{"formula": "quartz (SiO2)", "sg": "P3221", "case": "phosphorus substituting for silicon next to fluorine substituting for oxygen, charge +1, spin 1/2, about C1 symmetry, nucleus: O with 2 Si at 1.62 Å, 2.77 Å from the atom with the most spin", "xc": "r²SCAN on HSE06 geometries", "remark": "this charge is never the stable one; in a test radical the isotropic part was over 25% off the all-electron value", "¹⁷O hyperfine coupling (Axx + Ayy + Azz)/3 [MHz]": -66.9, "axial component of the ¹⁷O hyperfine tensor, (A∥ − A_iso)/2 [MHz]": -11.5}